Computed values

MnFe₂PtNi₄ (No. 38) by WC (remark: doubtful: it includes the strain energy of another functional's geometry) -> enthalpy of mixing ΔH_mix from the Cmmm end members Mn₃PtNi₄ and Fe₃PtNi₄ 15.95 meV/atom